Computed values

crystal  case  method  calculated energy gap between occupied and unoccupied states [eV]
cubic inverse perovskite Ca3GeO  As incorporated on the O sublattice, 1 out of 7  LDA  0.000